First-principles data

Task: estimate the DFT-HSE06 result for Ca on Al's site next to Mg on Al's site in wurtzite AlN [P63mc] (charge -1, spin 1/2, about Cs symmetry, nucleus: Al with 4 N at 1.89 Å, 4.15 Å from the atom with the most spin, mean of 2 alike).
Answer: quadrupole coupling eQVzz/h of ²⁷Al 0.92 MHz, field-gradient asymmetry η 0.20 and net spin on the atom (in its Voronoi cell) 0.000 electrons